Calculated properties

Cr3 O6 Ru1 (C2) by HSE06 -> calculated Eg (direct) 2.13 eV, calculated E_gap with SO coupling 2.01 eV
La5 Sc1(010) slab (Cmcm) by LDA -> work function Φ 3.4 eV